Within vdW-DF3-opt1, the (010) surface of ZrO2 (zirconium dioxide) (space group No. 12) (11.8 Å thick film) is found to have a CBM depth below vacuum of 2.90 eV. In experiments on ZrO2 (phase not stated), the electron affinity is 2.07 eV.

The (100) surface of SrS3 (strontium trisulfide) (space group No. 41) (13.5 Å thick film) was studied in HISS, where its computed minimum direct band gap equals 2.687 eV.

A 2D sheet of Pb2GeBr6 (space group No. 162) (thickness of 2 layers) was studied in rVV10, where its average electron effective mass equals 0.30 mₑ.

Within PBEsol, the (11-20) surface of CoNiCu6 (space group P3m1) (3.7 Å film) is found to have an E_surf of 2.12 J/m^2.

Within r²SCAN+SOC, Ti2MoAu(110) (space group No. 123) (6.8 Å thick film) is found to have an E_vac − E_F of 4.37 eV.

Within r²SCAN+rVV10, Co substituting for Pt (next to 3 In and 9 Pt) in Pt5In (space group P-62m) (20% Co) is found to have a DOS within ~0.4 eV of E_F of 0.771 states/eV per atom, a spin polarization around the Fermi energy of -38.62 %, a total magnetic moment per cell of 2.228 μ_B and a largest single-site spin moment (m_max) of 2.114 μ_B.

Rh substituting for Co in Ir7Co (space group Fm-3m) (1 in 4) was studied in PBEsol (remark: doubtful), where its total magnetic moment per cell equals 5.239 μ_B.

Within LDA, CaGeSeO6 (space group No. 149) (remark: doubtful: it includes the strain energy of another functional's geometry) is found to have a ΔH_f of -1.75 eV per atom.

Within r²SCAN, ZrSc2Pt3Zn3 (space group No. 38) is found to have a V/N of 17.3 Å³/atom.

Within r²SCAN+D3(BJ), a neutral Te vacancy (site 3 of 9) in Bi2Sb4Te9 (space group P3m1) (45-atom cell, from the pure elements) is found to have a defect formation enthalpy ΔH_f of 1.76 eV.

Within PBEsol+DMFT, Ti4Co7Ge6 (space group No. 229) is found to have a largest long-lived d-shell local moment in the paramagnetic state of 0.159 μ_B and a maximum instantaneous local moment of a d shell of 1.611 μ_B.

Within r²SCAN, La2FeAlO6 (space group No. 87) (remark: not the ground state) is found to have a net magnetization of 0.50 μB per atom.